Computed values

According to r2SCAN+rVV10, a Si dangling bond bonded to three C atoms near the interface between nitrided SiO2 and the polar faces of 4H-SiC (0.7 Å into the 4H-SiC from interface 1, the Si face, (0001), of 4H-SiC against nitrided SiO2, total charge 0, reaction: Si-H + H′2 → Si-H′ + HH′) (remark: one path at one site in one model; the same calculation in HSE06 missed its lab check) has an energy of the initial state relative to the neutral passivated site alone and H2 in the gas of 0.18 eV, an energy of the transition state relative to the neutral passivated site alone and H2 in the gas of 2.61 eV and an energy of the final state relative to the neutral passivated site alone and H2 in the gas of 0.18 eV.
According to r2SCAN, antipolar orthorhombic (Pbca) ZrO2 with Si on 6.25% of the cation sites (clamped to the polar phase's (111) plane at -1% biaxial strain, in its own lowest orientation, one quasi-random Zr30Si2O64 cell) (remark: not checked against measurements) has an energy relative to the polar Pca21 film of 26.3 meV per formula unit.
According to r2SCAN+rVV10, the reaction SiH3Cl(g) → SiH2Cl* + H* (dissociative adsorption) at two bonded surface atoms (bare Si and bare Si) on Si(110) surface with all other surface sites capped by H (1.25 nm² cell) has a Si-Si distance at the transition state (a bond that the reaction forms) of 2.74 Å, a H-Si distance at the transition state (a bond that the reaction forms) of 1.62 Å, a Si-H distance at the transition state (a bond that the reaction breaks) of 1.68 Å and a lower bound on the transition state's imaginary frequency of 85 cm-1.
At the harmonic transition-state theory on RPBE//rev-vdW-DF2 level, *C2H5 → *CH3 + *CH2 on the Si-terminated (10-12) facet of TaSi2 shows a log10 of the forward rate constant in s⁻¹ (200 °C) of -5.7, a log10 of the forward rate constant in s⁻¹ (300 °C) of -2.4 and a log10 of the forward rate constant in s⁻¹ (400 °C) of 0.0.
At the r2SCAN+rVV10 on rescaled rev-vdW-DF2 geometries level, H in place of one Al atom 4.2 Å below the Al/Ni-terminated NiAl(110) surface (H sits at the side of the vacancy, whose formation is included) (remark: the same calculation in rev-vdW-DF2 missed its lab check on pure metals) shows a substitution energy (H taken from gaseous ½ H2, Al returned to solid Al) of 2.80 eV.
At the harmonic transition-state theory on r2SCAN+rVV10//rev-vdW-DF2 level, the reaction Al(CH3CH(CH2)CH3)3* → Al(CH3CH(CH2)CH3)2* + CH3CH(CH2)CH3* on Al-terminated θ-CuAl2(001) precovered with 1.1 acac per nm² (1.83 nm² cell, acac: acetylacetonate) (remark: the same calculation in rev-vdW-DF2 missed its lab check on clean surfaces' barriers; the barrier may be too high, as the path starts above the reactants' lowest state; the layer rearranges into a higher form than its reference, and a lower one may exist; may be too fast, as any rise to the separated fragments isn't counted) shows a log10 of the reaction probability per collision from the gas (300 °C, if the layer doesn't block it) of 0.0.
According to HSE06 on r2SCAN geometries, heavily gallium-doped ZnO (P63mc, 6.25% of the zinc replaced, 2.6×10²¹ dopant atoms/cm³) (periodic array of neutral dopants, at the undoped r2SCAN lattice, no spin-orbit coupling) (remark: not checked against measurements) has a dopant scattering potential for electrons (rms matrix element times cell volume, between states 0.60 Å⁻¹ apart and 1.05 eV from the band edge) of 59 eV Å³.
According to r2SCAN ΔSCF on r2SCAN+rVV10 geometries, a Ru atom (bonded to 7 C) of gaseous tricarbonyl(1,3-cyclohexadiene)ruthenium (Ru(chd)(CO)3) (isolated molecule) (remark: its lab check passed, but lacked some of these elements; its calibration, in a metal, may not carry over; less sure for a transition metal in a compound) has a core-level Ru 3d5/2 binding energy (from the vacuum level, calibrated to one measured line) of 287.41 eV.
According to rev-vdW-DF2//r2SCAN+rVV10, the reaction Al* + WCl6(g) → [1 W in Al's place, with 3 Cl adsorbed]* + AlCl3(g) at a top Al atom (originally bonded to 3 O) on bare alpha-Al2O3(0001) (1.37 nm² cell) (remark: not checked against measurements; the new atom lies far from the old one's site) has a reaction energy of the conversion of -3.41 eV.
At the r2SCAN level, an In atom (bonded to 5 O; 3.45 Å from the defect) at interstitial H (charge +1; as a hydroxyl; nearest metals In at 2.7 Å, In at 2.7 Å, In at 2.9 Å, Ga at 2.9 Å and In at 3.0 Å) in a-In-Ga-O (cation ratio In:Ga = 1:1) (remark: not checked against measurements; a learned potential made the glass; without the cell's charged background, about 0.2 eV higher per unit of positive charge; with the core hole its sign may differ) shows an initial-state In 1s binding-energy shift (relative to its element's mean in the defect-free film) of 0.24 eV and an initial-state In 1s binding-energy shift (relative to the same atom without the defect) of 0.01 eV.
According to ωB97M-V//ωB97X-D3(BJ), the gas-phase dissociative ionization e⁻ + AlMe2(CF3) → AlMe(CF3)⁺ (rearranged) + CH3 + 2 e⁻ (remark: not checked against measurements) has a thermochemical threshold energy at 0 K of 9.38 eV.
At the rev-vdW-DF2 level, H2(ads) on Pt(111) shows a H-H bond length within the adsorbate of 0.76 Å.